Hf2Ni12P7 (P-6, no. 174), Ta dopant on a Hf site (15-fold site), 1 in 4 by HSE06 -> ΔE_sub 1.35 eV
LaRuSi2 (P21/m), Pt substituting for Ru, 1 in 8 by HSE06 -> ΔE_sub -0.61 eV
Cu2ZnGeTe4 (I-4, no. 82), Pd dopant on a Cu site (site 2 of 2), 1 in 8 by r2SCAN -> ΔE_sub 0.18 eV
Zn2SSe (Pm, no. 6), N dopant on a Se site (site 2 of 4), 1 in 8 by AM05 (remark: doubtful: it includes the strain energy of another functional's geometry) -> ΔE_sub 2.43 eV
Hf2Ir2Co2InGa (P-4m2, no. 115), Tl dopant on an In site, 1 in 4 by r2SCAN -> ΔE_sub 1.32 eV
Cs3YF6 (P-1, no. 2), Se dopant on a F site (site 1 of 3), 1 in 18 by r2SCAN (remark: doubtful: it includes the strain energy of another functional's geometry) -> ΔE_sub 5.21 eV
rock-salt ZrC (Fm-3m), Nb substituting for Zr, 1 in 16 by rev-vdW-DF2 (remark: doubtful: it includes the strain energy of another functional's geometry) -> ΔE_sub 0.48 eV
LaCoGa6 (P4/mmm, no. 123), Ge dopant on a Ga site (next to 2 Co and 3 Ga), 1 in 24 by HSE06 -> ΔE_sub 0.21 eV